At the DFT-PBEsol level, tetragonal ordered Sc$_{0.75}$Ga$_{0.25}$N in I4/mmm (at 7.5 GPa) shows a lowest ω$_{opt}$(Γ) (< 0 if imaginary) of 137.0 cm⁻¹. According to DFT-PBEsol, tetragonal SrTiPt$_{2}$Ga in I-4m2 (-1% biaxial strain in the (001) plane) has a lowest ω$_{opt}$(Γ) (< 0 if imaginary) of 95.51 cm⁻¹. According to PET-OMAD-S (machine-learned potential), orthorhombic AgAsSnS$_{4}$ in Imma has a lowest ω$_{opt}$(Γ) (< 0 if imaginary) of 25.68 cm⁻¹. According to DFT (r2SCAN), rhombohedral YGaCO in R-3m (on the lattice of YAlCO) has a lowest ω$_{opt}$(Γ) (< 0 if imaginary) of 92.26 cm⁻¹. At the DFT-PBEsol level, trigonal Cs$_{2}$NaTa$_{3}$O$_{9}$ in P-3m1 shows a lowest ω$_{opt}$(Γ) (< 0 if imaginary) of -157.9 cm⁻¹, an average high-frequency dielectric constant of 5.988 and a static refractive index n(0) averaged over directions of 2.447. At the DFT (r2SCAN) level, rhombohedral Ge$_{3}$C in R-3m (+2.4% biaxial strain in the (0001) plane) shows a lowest ω$_{opt}$(Γ) (< 0 if imaginary) of 57.68 cm⁻¹. At the DFT (r2SCAN) level, BaSrLu2Se6 in Cm shows a lowest ω$_{opt}$(Γ) (< 0 if imaginary) of 50.58 cm⁻¹, an average high-frequency dielectric constant of 5.882 and a static refractive index n(0) averaged over directions of 2.425. At the PBE0 level, rhombohedral ordered In$_{0.6}$Al$_{0.4}$P$_{0.6}$As$_{0.4}$ in R3m (at 1.5 GPa) shows a lowest ω$_{opt}$(Γ) (< 0 if imaginary) of 39.71 cm⁻¹. According to SevenNet-l3i5 (machine-learned potential), Zr4RuPd in P4/mmm (remark: doubtful: it relaxed to a cell whose proportions differ from the given one's by over 8%) has a lowest ω$_{opt}$(Γ) (< 0 if imaginary) of 57.07 cm⁻¹. At the DFT (r2SCAN) level, cubic ordered MgTe$_{0.25}$Se$_{0.75}$ in Pm-3m (+2% biaxial strain in the (111) plane) shows a lowest ω$_{opt}$(Γ) (< 0 if imaginary) of 58.31 cm⁻¹. At the DFT-PBEsol level, Sc2NiAl in P4/mmm shows a lowest ω$_{opt}$(Γ) (< 0 if imaginary) of 119.1 cm⁻¹. At the HISS level, tetragonal TaPd in P4/nmm (+1.6% uniaxial strain along [100]) shows a lowest ω$_{opt}$(Γ) (< 0 if imaginary) of 141.6 cm⁻¹. At the DFT (LDA) level, 2H-MoTe2 in P63/mmc (+3.6% shear strain between [11-20] and [0001]) shows a lowest ω$_{opt}$(Γ) (< 0 if imaginary) of 24.46 cm⁻¹. According to DFT-PBEsol, cubic LiMoOsAl in F-43m (+2.4% biaxial strain in the (001) plane, other dimensions held) has a lowest ω$_{opt}$(Γ) (< 0 if imaginary) of 165.0 cm⁻¹. At the PET-OMat-S (machine-learned potential) level, cubic Co$_{2}$GaGe in Fm-3m shows a lowest ω$_{opt}$(Γ) (< 0 if imaginary) of 168.1 cm⁻¹. At the r2SCAN+D3(BJ)-ATM level, tetragonal ordered CsO$_{4}$I$_{0.5}$Br$_{0.5}$ in I-4m2 (+1% biaxial strain in the (001) plane) shows a lowest ω$_{opt}$(Γ) (< 0 if imaginary) of -44.18 cm⁻¹, an average high-frequency dielectric constant of 2.468, a static refractive index n(0) averaged over directions of 1.571 and a birefringence Δn (n$_{e}$ − n$_{o}$) of -0.004. At the DFT (r2SCAN) level, trigonal CeIrCoO$_{6}$ in P312 shows a lowest ω$_{opt}$(Γ) (< 0 if imaginary) of -354.8 cm⁻¹. According to DFT-PBEsol, hexagonal cobaltous sulfide has a lowest ω$_{opt}$(Γ) (< 0 if imaginary) of 87.64 cm⁻¹. At the DFT-PBEsol level, cubic BaSrAuAs in F-43m shows a lowest ω$_{opt}$(Γ) (< 0 if imaginary) of 59.61 cm⁻¹ and a birefringence Δn (n$_{e}$ − n$_{o}$) of 0.000. At the DFT-PBEsol level, tetragonal Mg$_{2}$HgO$_{3}$ in I4/mmm (remark: doubtful) shows a lowest ω$_{opt}$(Γ) (< 0 if imaginary) of 83.95 cm⁻¹. At the SevenNet-l3i5+D3(BJ) (machine-learned potential) level, tetragonal YBiO$_{2}$I$_{2}$ in P4mm shows a lowest ω$_{opt}$(Γ) (< 0 if imaginary) of 50.60 cm⁻¹. According to DFT (r2SCAN), rhombohedral GaAl$_{2}$B$_{2}$N$_{5}$ in R3m has a lowest ω$_{opt}$(Γ) (< 0 if imaginary) of 118.1 cm⁻¹. According to PET-MAD-S 1.6 (machine-learned potential), orthorhombic ordered In$_{0.5}$Al$_{0.5}$As$_{0.5}$Sb$_{0.5}$ in P222$_{1}$ has a lowest ω$_{opt}$(Γ) (< 0 if imaginary) of 43.37 cm⁻¹. At the DFT-PBEsol level, hexagonal Ni$_{6}$GeSi$_{2}$ in P-6 shows a lowest ω$_{opt}$(Γ) (< 0 if imaginary) of 104.0 cm⁻¹, a phonon contribution to the basal-plane electrical resistivity at 300 K of 16.85 uOhm cm, a phonon-limited electrical resistivity ρ$_{c}$ at 300 K of 11.41 uOhm cm, a λ of 0.210 and a conduction-electron mean free path at 300 K of 11.60 nm.